DFT results

amorphous indium gallium zinc oxide with an atomic ratio of In:Ga:Zn = 3:1:2, random atom, defect-free | HSE06 ΔSCF on r²SCAN geometries (remark: not checked against measurements; a learned potential made the glass) | average Ga 2p binding energy shift of 14 sites with respect to the Ga average in the defect-free film: -0.03 eV | Ga 2p binding energy minus its mean over Ga atoms in the defect-free film, lowest of 14 sites: -0.30 eV | Ga 2p core-level binding energy shift relative to the Ga average in the defect-free film (maximum over 14 sites): 0.30 eV | 1σ of the Ga 2p CLS (N = 14 sites): 0.18 eV | average Ga 2p chemical shift for gallium bonded to 4 O (9 sites, relative to the mean gallium binding energy in the defect-free film): 0.02 eV | average Ga 2p chemical shift for gallium bonded to 5 O (5 sites, relative to the mean gallium binding energy in the defect-free film): -0.11 eV
hydrogen interstitial near the heterointerface of an amorphous SiO₂ film on amorphous InGaZnO₄, on the a-InGaZnO₄ side, 1.0 Å from interface 1, bonds: 1 O at charge +1, 2 Ga at charge -1, Fermi level at the valence band maximum of a-InGaZnO₄, chemical potential from H₂ molecules | r2SCAN (remark: one site in one model; not checked against measurements) | formation energy of the +1 charge state: -2.33 eV | formation energy of the 0 charge state: 2.31 eV | formation energy of the -1 charge state: 3.15 eV
an isolated pair of neutral Cu and Ir atoms, lowest electronic state found, classical scattering by the repulsive part of the potential, by centre-of-mass energy | scalar-relativistic r²SCAN (remark: not checked against measurements) | momentum transfer cross-section σmt at a collision energy of 100 eV: 4.26 Å² | momentum transfer cross-section σmt at a collision energy of 300 eV: 2.78 Å² | momentum transfer cross-section σmt at a collision energy of 1000 eV: 1.61 Å² | momentum transfer cross-section σmt at a collision energy of 3000 eV: 0.915 Å²
a single Pd adatom on bare θ-TaN(0001), ending in Ta | RPBE (remark: the same calculation in r2SCAN+rVV10 missed its lab check on barriers) | minimum activation energy for surface diffusion by hopping: 0.346 eV
clean TiN(100), surface Ti atom (bonded to H and 5 N; 0.1 Å below the adsorbate-free surface's top heavy atom; one of 2 alike) beside intact adsorbed SiH4, adsorbate coverage of 0.86 per nm² | r²SCAN ΔSCF on r²SCAN+rVV10 geometries (remark: its lab check passed, but had no case like this) | ΔEB(Ti 2p3/2) relative to the substrate line: 0.10 eV | Ti 2p3/2 CLS in the initial-state approximation, relative to the substrate peak: 0.17 eV | final-state (screening) contribution to the Ti 2p3/2 binding energy shift from the substrate line: -0.07 eV
gas-phase dissociative electron attachment e⁻ + Ru(Me-amd)2(CO)2 → Ru(Me-amd)(CO)2⁻ + Me-amd, Me-amd: N,N'-dimethylacetamidinato | B2GP-PLYP-D3(BJ)//ωB97X-D3(BJ) (remark: not checked against measurements) | reaction threshold energy from thermochemistry at 0 K: 1.16 eV
a Ge dangling bond (backed by two Ge and one O) near the interface of HfO2 on Ge(001), 0.4 Å into the Ge from interface 2, the lower (001) face of Ge against HfO2, total charge 0, reaction: Ge• + H2 → Ge-H + H | r²SCAN+rVV10 (remark: one path at one site in one model; the released atom ends up bonded, not free; more than one step, with one saddle converged; not checked against measurements) | ΔETS vs. DB⁰ + H₂(g): 0.69 eV
Hf₂Si₂O₅N₂ with an amorphous structure, reaction Si-N + NH3 → Si-NH2 + H-N of one molecule with one Si-N bond, one representative scissile bond of 1.72 Å making angles of 109° and 128° at N, first shells: 2 O and 2 N around the attacked Si, 3 Si around the leaving N | rev-vdW-DF2 on r²SCAN+rVV10 geometries (remark: barely checked against measurements; a learned potential made the glass; other bonds change too; probably about 0.2 eV too low, to judge by coupled cluster on molecules; the search is unsure in glasses with a metal; the attacked bond doesn't fully break) | reaction barrier measured from the free molecule and the empty glass: 2.16 eV | activation barrier ΔE‡ referenced to the molecule's most stable precursor state at the bond: 1.80 eV
a 4-layer stack of H-MoTe2 in AbA CaC AcA CbC stacking, sites lettered from the bottom, anions in capitals | rev-vdW-DF2 (remark: not checked against measurements) | vertical distance between the adjacent surface atomic planes of layers 1 and 2, counted from the bottom: 3.444 Å | vertical distance between the adjacent surface atomic planes of layers 2 and 3, counted from the bottom: 3.407 Å | vertical distance between the adjacent surface atomic planes of layers 3 and 4, counted from the bottom: 3.444 Å
gaseous Ge(SiH3)⁺, singlet, cation of: (silyl)germanium | ωB97X-D3(BJ) | energy of zero-point vibrations: 0.647 eV | harmonic wavenumber of the lowest-frequency vibration: 308 1/cm | highest ν_harm: 2284 1/cm
cobalt disilicide (Fm3̄m), freestanding (100) thin film (t = 0.71 nm), 5 atomic layers, Si-terminated on both sides, ordered O adlayer of 7.1 atoms/nm² on the top surface | RPBE on rescaled r²SCAN geometries (remark: not checked against measurements) | E_ads per O atom (vs. ½ O₂, negative = exothermic, ZPE excluded): -2.84 eV
Si₀.₅Ge₀.₅(100)-2×1 surface with one hydrogen atom bonded to each end of every dimer, reaction Ge-H* + Ge2H6 → Ge-GeH3* + GeH4, in-plane cell area 1.22 nm² | HSE06-D3(BJ)//r²SCAN+rVV10 (remark: not checked against measurements; one random arrangement of the alloy) | reaction energy before product desorption, relative to the separated reactants: -0.64 eV | energy of the separated products relative to the separated reactants: -0.38 eV | reaction energy for desorption of the gaseous product: 0.26 eV
the gas-phase dissociation ZnEt(OiPr) → Zn(OiPr) + C2H5 | B2GP-PLYP-D3(BJ)//ωB97X-D3(BJ) (remark: not checked against measurements) | BDE at 0 K: 2.89 eV
bare RuAl(110), Cl atom (bonded to Al and 2 Ru of the surface) of reacted MoOCl4 (split into Cl3MoO (on Al and Ru) and Cl (on Al and Ru)), coverage 1.00 per nm² | PBEsol ΔSCF on r²SCAN+rVV10 geometries (remark: not checked against measurements; other products may be lower) | Cl 2p3/2 CLS vs. Mo-bonded Cl in gas-phase MoOCl₄ (WF of the adsorbate-free surface added): -2.19 eV
monoclinic HfO2 (P21/c), P on Hf's site, charge +1, P relaxed off the site, no free-carrier scattering, 1e20 defects/cm³, averaged over directions | PBEsol (partly with r²SCAN force constants) + T-matrix and Boltzmann transport (remark: the same calculation in r2SCAN missed its lab check on dopants that give free carriers; the defect's scattering is probably a little low; the host's anharmonic force constants fit less well than usual) | lattice thermal conductivity reduction at room temperature: 33 % | 1/κ_defective − 1/κ_pristine at room temperature: 37 m K/kW
surface of dried amorphous SiO₂, with exposed Si atoms under strain and 1.4 free OH per square nanometre, Si atom (in C3H9Si; bonded to 3 C, and to O of the surface) of the adsorbed product of the step O-H* + SiMe3(NMe2) → O-SiMe3* + HNMe2, adsorbate coverage of 0.69 per nm² | PBEsol ΔSCF on r²SCAN+rVV10 geometries (remark: not checked against measurements; one small patch, and a learned potential made the glass; the surface is metastable, as it has a lower form; the product may have lower forms) | Si 2p3/2 core-level shift relative to Si bonded to N and 3 C in gas-phase SiMe3(NMe2): 0.41 eV
Zr dopant on the Hf site at the 180° (010) domain wall in orthorhombic Pca2_1 Hf₀.₅Zr₀.₅O₂, with tetragonal displacements inverted across the wall and no slip of the polar layers, giving local Pbca order, alternating cation planes normal to c, charge state 0, defect occupying (0, 0, 0) in reduced coordinates of the nonpolar parent, 53 Å² of wall per defect, wall motion taking oxygen across the cation plane | PBEsol on r²SCAN+rVV10 geometries (remark: not checked against measurements) | barrier to the wall stepping through the defect in the more favorable direction: 0.727 eV | migration barrier for the domain-wall step through the defect, harder direction: 0.733 eV | largest overall uphill energy for the domain wall to get past the defect, easier of the two directions: 0.735 eV | highest overall energy barrier for domain-wall motion past the defect in the harder direction: 0.736 eV | total barrier to moving the same area of domain wall with no defect present: 0.729 eV
beta-Si3N4 (P63/m), Bi on Si's site | DD-RSH-CAM (remark: spin-orbit coupling matters here, and is left out; this method missed its lab check) | transition level (+1/-1) above Ev: 2.78 eV | transition level (+1/-1) below Ec: 4.10 eV | double acceptor level (-1/-2) above Ev: 5.58 eV | double acceptor level (-1/-2) below Ec: 1.30 eV | triple acceptor level (-2/-3) above Ev: 5.85 eV | triple acceptor level (-2/-3) below Ec: 1.04 eV
bare copper(111), reaction MoO2Cl2 → MoO2Cl* + Cl* at a full inhibitor layer of 3-hexyne (bound by hexyne → C6H9* + ½ H2; 2.7 per nm²), less one molecule per cell,, in-plane cell area 1.48 nm² | optB88-vdW//r²SCAN+rVV10 (remark: not checked against measurements; the inhibitors move aside, over an unknown barrier) | reaction energy before product desorption, relative to the separated reactants: -1.67 eV
perovskite BaTiO3 with 1 Al for Ti and 1 Ta for Ti in 8 formula units, lowest arrangement found, stress-free, space group Cm, pseudocubic axes a ≤ b ≤ c | r²SCAN+rVV10 (remark: not checked against measurements; includes local shifts around the defects) | average polar displacement of Ti along a: 0.061 Å | mean polar displacement Δ_Ti along b: 0.061 Å | polar displacement parallel to c averaged over titanium sites: 0.104 Å
near-interface regular Zr–O bond, a-ZrO₂ on a-SiO₂, 2.1 Å into the amorphous ZrO2 from interface 1, total charge 0, reaction: Zr-O + H2O → Zr-OH + H-O | r²SCAN+rVV10 (remark: one path at one site in one model; the bonds that change differ from those named; an end point may not be fully relaxed; may include a change elsewhere in the stack; the path dips below its end; not checked against measurements) | FS energy referenced to the separated reactants, neutral site and gas-phase H₂O: 0.43 eV
1st TS for Sc-N cleavage with HF₂⁻(aq) as the etching species and the Sc(OH)₂(H₂O)-NHSc(OH)₂(H₂O) cluster standing in for ScN, 3 further explicit waters, etchant at 1 mol/L, a path on which the metal first binds the new group; at this point: Sc-F forms | B3LYP-D4/C-PCM | d(Sc–N) for the bond to the leaving group: 2.197 Å | absolute value of the imaginary frequency: 115 1/cm | forming Sc–F bond distance: 2.736 Å | attack angle relative to the bond to the leaving group: 144 degrees
the gas-phase dissociation ZrCpF3 → ZrF3 + Cp | B2GP-PLYP-D3(BJ)//ωB97X-D3(BJ) (remark: not checked against measurements) | BDE at 0 K: 4.31 eV
melt-quenched amorphous InGaZnO₄ (quench rate 270 K/ps), O atom (bonded to 2 In and 1 Ga at 1.81 to 2.09 Å), no defects, quench #4 | LAK on r²SCAN geometries (remark: such values missed their lab check; a learned potential made the glass) | C_Q(¹⁷O): 4.04 MHz